crystal, symmetry, case, theory, average outward breathing displacement of the defect's nearest neighbours [angstrom], maximum host-atom displacement [angstrom]
Zn4SrGe3, No. 123, "V_Ge× (5-fold site), 32 atoms/cell", r2SCAN meta-GGA, -0.262, 0.296
In2MgGeO6, No. 146, "In_Mg×, 40 atoms/cell", r2SCAN meta-GGA, 0.042, 0.102
MgTaRuCo, F-43m, "neutral Ta vacancy, 32-atom cell", DFT (PBEsol), 0.017, 0.060
Pb2SrTe3, No. 164, "V_Te× (next to 6 Pb), 24 atoms/cell", HSE06 hybrid DFT, -0.099, 0.536